DFT results

Calculations on CdSbSe2I (C2/m) with r2SCAN+rVV10 yield an E_f of -0.51 eV atom⁻¹.
Calculations on La2PBr2 (P-3m1) with DFT-r2SCAN yield a λep⟨(ħω)²⟩ with the r²SCAN functional of 76 meV² and an α²F-weighted log-average phonon energy from r2SCAN of 13.3 meV.